Computed values

Task: estimate the LDA result for BaCo2P4 (I4/mmm).
Answer: density of states within about 0.4 eV of the Fermi level 0.618 states/eV per atom

Task: estimate the vdW-DF3-opt1 result for orthorhombic Sn4ZnAlIn4Mg2 (I222) (remark: doubtful: it includes the strain energy of another functional's geometry).
Answer: formation energy 0.0 eV/atom

Task: estimate the WC result for the (100) surface of La3Al2Sn2 (Immm) (11.0 Å film) (remark: doubtful: it includes the strain energy of another functional's geometry).
Answer: surface energy 1.2 J/m2

Q: What does HSE06 give for Sn-site In (InSn) (site 1 of 2) in rhombohedral MgGeSn2O6 (R3) (1-in-8 replacement) (remark: doubtful: it includes the strain energy of another functional's geometry)?
A: The substitution energy is 0.8 eV.

Task: estimate the r2SCAN result for tetragonal CuAu4 (I4/mmm).
Answer: density of states within about 0.2 eV of the Fermi level 0.263 states/eV per atom

Q: What does PBEsol+DMFT give for Cr-site Co (CoCr) in tetragonal Pt5CrP (P4/mmm) (1-in-4 replacement)?
A: The largest lasting moment of a d shell in the paramagnet is 3.717 μB and the largest instantaneous moment of a d shell is 3.917 μB.

Q: What does PBEsol+DMFT give for tetragonal SnPt6Co (P4/mmm)?
A: The largest lasting moment of a d shell in the paramagnet is 1.826 μB and the largest instantaneous moment of a d shell is 1.985 μB.

Q: What does PET-OMat-S (machine-learned potential) give for Al-site Ti (TiAl) (site 1 of 2) in rhombohedral barium aluminum tantalate (R-3m) (1-in-4 replacement)?
A: The substitution energy is -0.4 eV.